First-principles data

DFT-LDA run on InAlAsBi (space group P3m1) finished: density of states within about 0.2 eV of the Fermi level = 0.133 states/eV per atom, shear modulus (Hill average) = 20.86 GPa, Young's modulus (Hill average) = 54.94 GPa, elastic constant C11 = 75.94 GPa, elastic constant C12 = 39.17 GPa, elastic constant C13 = 29.91 GPa